DFT results

Within PBEsol on HSE06 geometries, interstitial Ge in diamond cubic Si (Fd-3m) (charge +1, spin 1/2, about C3v symmetry, nucleus: Si with 4 Si at 2.38 to 2.40 Å and 1 Ge at 2.71 Å, 2.71 Å from the atom with the most spin) (remark: this charge is never the stable one; probably depends on the cell's size; the isotropic part lacks core polarization) is found to have an isotropic hyperfine interaction with the ²⁹Si nucleus of -116 MHz and a ²⁹Si anisotropic hyperfine parameter b (with A∥ = a + 2b) of 0.18 MHz.